DFT results

Crystal & Symmetry & System & Theory & Remark & Result \\
\hline
Si dangling bond (backed by three O) near the interface of nitrided SiO2 on Si0.75Ge0.25(110) strained to Si & - & 6.1 Å from interface 1 on the amorphous SiO$_2$ side & HISS & one site in one model; shallow levels aren't counted & equilibrium charge state with E$_F$ = E$_{VBM}$ of Si$_{0.75}$Ge$_{0.25}$ 1 e; equilibrium charge state with E$_F$ at the conduction band edge of Si$_{0.75}$Ge$_{0.25}$ 0.00 e \\
h-BN & P63/mmc & Cu on B's site & HSE & this method missed its lab check on levels & zero-phonon line for hole capture in charge state -1 2.81 eV; E$_{rel}$ (h⁺ capture at q = -1) 0.40 eV; mean phonon energy E$_{ph}$ for capture of a hole by the -1 charge state 131 meV; classical barrier for nonradiative hole capture in charge state -1 3.62 eV; luminescence peak if a centre of charge -1 captures a hole radiatively 2.41 eV; PL FWHM (300 K, hole capture, initial charge -1) 0.54 eV \\
bare W(110) & - & Hf atom (in Cl3Hf; bonded to 3 Cl, and to 4 W of the surface) of the adsorbed product of the step HfCl4 → HfCl3* + Cl*, coverage 0.88 per nm² & PBEsol ΔSCF on r2SCAN+rVV10 geometries & its lab check passed, but had no case like this; its calibration, in a metal, may not carry over; the product may have lower forms; less sure for a transition metal in a compound & Hf 4f7/2 BE (vs. E$_F$, one-point calibration to experiment) 15.25 eV \\
orthorhombic NiSi & Pnma, #62 & vacancy-assisted cobalt migration, Si-substitutional, in a pair with V_Si, axes chosen so that c > a > b, rich limits at Δμ$_i$ = 0 or zero vacancy formation energy, whichever is reached first, without other compounds & r²SCAN & this method missed its lab check; an upper bound; diffusion in real samples may be far faster & activation energy for diffusion including vacancy formation in the nickel-rich limit 1.86 eV; activation energy for diffusion including vacancy formation in the silicon-rich limit 2.80 eV \\
single Mn atom on suspended single-layer 1T-TiS$_2$ with one V_S in the top face & - & at the saddle point for penetration through the sheet & r2SCAN+rVV10 & - & height relative to the layer mid-plane (negative below) -0.44 Å; Bader charge of Mn 0.86 e; Hirshfeld atomic spin moment, Mn 3.71 Bohr magnetons; total magnetic moment 1 Bohr magnetons; minimum Mn–S separation 2.23 Å; minimum Mn–Ti separation 2.52 Å \\
wet-etch reaction in which aqueous OH⁻ breaks the Si-Si bond of silicon modeled as a SiH$_2$(OH)-SiH$_2$F cluster & - & associative attack at 1 molar etchant, with 3 more water molecules included explicitly & ωB97M-V/SMD//B3LYP-D4 & this method missed its lab check & ΔG‡ component at 25 °C from the electronic energy in vacuum 31.6 kJ mol⁻¹; implicit solvation term in ΔG‡ (25 °C) 7.9 kJ mol⁻¹; zero-point energy contribution to the Gibbs free energy of activation at 25 °C -1.1 kJ mol⁻¹; thermal enthalpy contribution to ΔG‡ at 25 °C -4.0 kJ mol⁻¹; activation entropy term −TΔS‡ at 25 °C 9.1 kJ mol⁻¹ \\
isolated neutral K–Ru atom pair & - & lowest-energy electronic solution found, interaction potential in units of the bare nucleus–nucleus Coulomb energy & scalar-relativistic r2SCAN & not checked against measurements & screening function at an interatomic distance of 0.25 Å 0.184; screening function at an interatomic distance of 0.3 Å 0.147; screening function at an interatomic distance of 0.35 Å 0.118; screening function at an interatomic distance of 0.4 Å 0.0932; screening function at an interatomic distance of 0.45 Å 0.0752; screening function at an interatomic distance of 0.5 Å 0.0617 \\
zinc blende GaAs & - & O$_{\mathrm{i}}$ center, charge state 0 & r²SCAN & - & mean Bader charge on 2 As atoms at 3.6 Å from the defect centre -0.67 e; mean Bader charge on 2 Ga atoms at 3.6 Å from the defect centre 0.66 e; Bader charge of one Ga atom 3.7 Å from the defect center 0.68 e; Bader charge of one As atom 4.1 Å from the defect center -0.66 e; Bader charge of one Ga atom 4.2 Å from the defect center 0.67 e; Bader charge of one As atom 4.3 Å from the defect center -0.66 e \\
an isolated pair of neutral Tc and Ba atoms & - & lowest electronic state found, head-on collision, by centre-of-mass energy & scalar-relativistic Hartree-Fock & not checked against measurements & turning-point distance for a collision energy of 10 eV 1.812 Å; turning-point distance for a collision energy of 30 eV 1.529 Å; turning-point distance for a collision energy of 100 eV 1.242 Å; turning-point distance for a collision energy of 300 eV 0.984 Å; turning-point distance for a collision energy of 1000 eV 0.719 Å; turning-point distance for a collision energy of 3000 eV 0.517 Å \\
amorphous In-Ga oxide (In:Ga = 2:1) & - & O atom (bonded to 1 In and 2 Ga; to 2 In and 2 Ga without the defect; 3.82 Å from the defect) at interstitial H (charge -1; as a hydroxyl; nearest metals In at 2.4 Å, In at 2.6 Å, In at 2.7 Å, In at 2.8 Å and Ga at 3.1 Å) & LAK on r2SCAN geometries & such values missed their lab check; a learned potential made the glass; metals trap two of the electrons, and in HSE06 such forms are almost never as stable as charge +1 & C_Q(¹⁷O) 4.66 MHz \\
gas-phase dissociation EtCpH → C6H7 (SMILES [CH2]C1=CC=CC1) + CH3 & - & parent molecule: 1-ethylcyclopentadiene & B2GP-PLYP-D3(BJ)//ωB97X-D3(BJ) & not checked against measurements; spin-contaminated & dissociation energy at 0 K 2.93 eV \\
amorphous InGaZnO4 (cooled at 3 K/ps) & - & O atom (neighbours Ga at 1.84 Å (which has 4 O), Ga at 1.86 Å (4 O), In at 2.18 Å (5 O)), defect-free, quenched sample 3, 1 eV broadening, energy scale calibrated to ZnO's measured peak & r2SCAN with a full core hole & not checked against measurements; a learned potential made the glass & O K-edge absorption intensity at the top of peak 1 of 3 (as a cross section) 1.11 Mb; absolute height of the 2nd of 3 peaks in the oxygen K-edge absorption spectrum 1.01 Mb; O K-edge XANES peak cross-section (peak 3 of 3) 0.32 Mb \\
Si(100)-(2×1) with coadsorbed OH and H (one pair per dimer, all OH along one edge of the dimer row) & - & band of the rock of CH3 bonded to C (mixed with the rock of CH3 bonded to N; C-C stretch of CH3 bonded to C; the highest in wavenumber of 3 such; 4 modes per cell) at the reacting site after the step O-H* + Hf(NEtMe)4 → O-Hf(NEtMe)3* + HNEtMe, simulation cell of 1.2 nm² & GGA-PBEsol & not checked against measurements; the product may have lower forms; rough, from few k-points & in-plane IR intensity per cell (x + y) 22 km/mol \\
tetragonal TiAl & P4/mmm, #123 & isolated [110] wire in vacuum, 0.47 nm in diameter,, indices of the four-atom cell, 3 atoms per repeat, as Al2Ti & r²SCAN & this method missed its lab check on elements' work functions; the relaxation wasn't fully converged; magnetic here, unlike the bulk, perhaps spuriously & work function Φ 4.04 eV \\
C54 TiSi$_2$ & Fddd, #70 & vacancy-mediated boron diffusion on the silicon sublattice, path: the lowest for long-range travel along one line & r²SCAN & a rival form or path lies close; not checked against measurements & pressure derivative of the migration barrier, dE_m/dP -0.3 Å^3; strain derivative of the migration barrier for biaxial strain in the (001) plane (tensile positive) 5 meV/%; change in migration barrier per unit tensile strain, uniaxial stress along [100] -8 meV/% \\
CsCl-type LiPd & Pm-3m, #221 & r2SCAN lattice parameters and atomic positions & LAK & - & product of bulk resistivity and electron mean free path, ρ₀λ, for constant mean free path 10.8 ×10⁻¹⁶ Ω m² \\
cubic Ge & Fd-3m, #227 & Ge-site Ga impurity at the 90-degree Shockley partial dislocation, Burgers vector 1/6⟨112⟩, line along ⟨110⟩, glide plane (111), core structure: glide set, with the double-period reconstruction, one defect per 16.1 Å of line & HSE06 on r2SCAN geometries & not checked against measurements; an electronic state is unsure & ground-state charge of the core-segregated defect with E$_F$ at the middle of the band gap -1 e; most stable charge state in the bulk with the Fermi level at mid-gap -1 e \\
rhombohedral ordered PbZr$_{0.5}$Ti$_{0.5}$O$_3$ & R3m, #160 & Ni$_{\mathrm{i}}$ center & HSE & a lower state may be missing; a further charge may be stable; this method missed its lab check & most positive stable charge state 4 e; lowest stable charge state 0.00 e \\
amorphous In-Ga-Zn oxide (In:Ga:Zn = 1:3:2) & - & Zn atom (bonded to 3 O and 1 H; to 3 O without the defect; 1.69 Å from the defect) at an O vacancy holding one H (charge +1; as H on metal; the missing O was bonded to 1 In, 1 Ga and 1 Zn; nearest metals Zn at 1.7 Å, Ga at 2.0 Å, In at 2.6 Å, Ga at 3.1 Å and Ga at 3.2 Å) & r²SCAN & not checked against measurements; a learned potential made the glass; without the cell's charged background, about 0.2 eV higher per unit of positive charge; with the core hole its sign may differ & initial-state contribution to the Zn 1s binding energy shift from the average over Zn atoms in the defect-free film 1.12 eV; initial-state zinc 1s core-electron binding energy minus that of the same atom without the defect 0.47 eV \\
acetone adsorbed on amorphous SiO2 with 2.1 OSiMe3 and 2.1 OH per nm² & - & coverage 0.69 × 10¹⁴ cm⁻², molecular state & rev-vdW-DF2//r2SCAN+rVV10 & not checked against measurements; distant slab atoms move, so it may depend on the cell's size; one small patch, and a learned potential made the glass; the surface is metastable, as it has a lower form; at best metastable, as a reacted form is lower in r2SCAN+rVV10 & energy of adsorption, negative when adsorption is favorable -0.61 eV \\
gas-phase ion-pair formation e⁻ + P(OMe)3 → P(OMe)2⁺ + OCH3⁻ + e⁻ & - & - & B2GP-PLYP-D3(BJ)//ωB97X-D3(BJ) & not checked against measurements & thermochemical threshold E$_{th}$(0 K) 8.80 eV \\
Li and Ti co-doped wurtzite GaN (4.17% and 8.33% of cation sites, respectively) & - & zero stress, single Ga$_{42}$Ti$_4$Li$_2$N$_{48}$ SQS, monodomain state & GGA-PBEsol & not checked against measurements & elastic modulus C11 311 GPa; elastic modulus C12 123 GPa; elastic modulus C13 98 GPa; elastic modulus C33 334 GPa; elastic modulus C44 82 GPa \\
one added water molecule (whole or as two hydroxyls) in amorphous In-Zn oxide (In:Zn = 1:1) & - & at a site beside a void where it rests at charge 0 as two hydroxyls, with O bonded to Zn at 1.99 Å, Zn at 2.12 Å, Zn at 2.47 Å, and O bonded to Zn at 2.02 Å, In at 2.22 Å, Zn at 2.36 Å & HSE & a learned potential made the glass; not checked against measurements, and a related check on crystals missed; one site in one model & ΔE(molecule → 2 OH) -0.84 eV \\
Si–N bond cleavage in Si(NH$_2$)$_3$-NHCH$_3$ (a cluster model of SiCN) by OH⁻ in aqueous solution & - & associative attack at 1 molar etchant, with 3 more water molecules included explicitly & ωB97M-V/SMD//B3LYP-D4 & this method missed its lab check; ωB97M-V's Si-N barriers are far below those from measured etch rates & ΔG‡ component at 25 °C from the electronic energy in vacuum -28.6 kJ mol⁻¹; implicit solvation term in ΔG‡ (25 °C) 30.2 kJ mol⁻¹; zero-point energy contribution to the Gibbs free energy of activation at 25 °C 14.8 kJ mol⁻¹; thermal enthalpy contribution to ΔG‡ at 25 °C -5.2 kJ mol⁻¹; activation entropy term −TΔS‡ at 25 °C 64.0 kJ mol⁻¹ \\
wurtzite GaN & - & Sr$_{\mathrm{Ga}}$ center, charge state -1, free-carrier scattering neglected, defect concentration 1 × 10²⁰ cm⁻³, directionally averaged & PBEsol (partly with r2SCAN force constants) + T-matrix and Boltzmann transport & the same calculation in r2SCAN missed its lab check on dopants that give free carriers; the defect's scattering is probably a little low; from a small supercell, whose images affect the defect strongly & κ$_{lat}$ at 300 K with the defect modeled as a pure force-constant perturbation 100 W/(m K) \\
reaction Ru(cymene)(tmm)* → Ru(tmm)* + cymene* on Ru(0001) & - & cymene: p-cymene, tmm: trimethylenemethane & rev-vdW-DF2 & this method puts whole depositions too far uphill & energy of reaction with all species adsorbed separately -2.96 eV \\
AlSb & F-43m & interstitial Zn & HSE & a charge may not be stable; a lower state may be missing; spin-orbit coupling matters here, and is left out; this method missed its lab check & (2+/1+) CTL above the VBM 0.16 eV; (2+/1+) CTL below the CBM 1.59 eV \\
cubic LiAg$_2$Ge & Fm-3m, #225 & r2SCAN lattice parameters and atomic positions & LAK + Boltzmann transport with a constant mean free path & not checked against measurements & transverse Lorentz-force magnetoresistance Δρ/ρ (mean over three axes, B × MFP = 100 T nm) 0.54 %; transverse Lorentz-force magnetoresistance Δρ/ρ (mean over three axes, B × MFP = 1000 T nm) 21 %; orbital Δρ/ρ (B ∥ I, three-axis average, Bℓ = 100 T nm) 0.56 %; orbital Δρ/ρ (B ∥ I, three-axis average, Bℓ = 1000 T nm) 17 % \\
3C-SiC & - & O$_{\mathrm{C}}$–Va$_{\mathrm{Si}}$ center, 3C polytype, charge +1, spin 3/2, about C3v symmetry, nucleus: O with 3 Si at 1.84 to 1.85 Å, part of the defect, 3.5 Å from the atom with the most spin & HSE & a state with opposed spins is lower; not HSE06's ground state & site-projected net spin of p character (PAW sphere) 0.010 electrons \\
bond scission in Ta(NH$_3$)Br$_3$* to give TaBr$_3$* and NH$_3$* on the N-terminated ε-TaN(10-11) slab & - & - & harmonic transition-state theory on rev-vdW-DF2 & this method missed its lab check on barriers & log10 of the forward rate constant in s⁻¹ at 200 °C 5.0; log10 of the forward rate constant in s⁻¹ at 300 °C 6.6; log10 of the forward rate constant in s⁻¹ at 400 °C 7.7; 300 °C reverse rate constant per site at unit coverages, log10(k/s⁻¹) 2.4 \\
gas-phase reaction PFCl2 → PCl2 + F & - & - & ωB97M(2)//PBE0-D3(BJ) & - & enthalpy of bond dissociation at 298 K 486.7 kJ mol⁻¹ \\
wurtzite ZnO & - & N$_{\mathrm{O}}$–Va$_{\mathrm{O}}$ center, minimum-energy geometry along the jump path & HSE & a rival form or path lies close; not checked against measurements & lowest diagonal component of the elastic dipole tensor in its principal axes, for charge state +1 and a Fermi level at the valence band edge (positive if it swells the crystal) 9.5 eV; middle principal elastic dipole moment at charge +1, Fermi level at VBM (sign convention: positive expands the crystal) 12.0 eV; largest principal value of the elastic dipole tensor in charge state +1 with the Fermi level at the VBM (positive for lattice expansion) 12.9 eV \\